Calculated properties

C11H12N2O3S (P-1) / r2SCAN+rVV10 / average volume per atom 9.2 Å3/atom
Rb<sub>4</sub>P<sub>2</sub>S<sub>6</sub>·6H<sub>2</sub>O (No. 14) / r²SCAN / average volume per atom 16.2 Å3/atom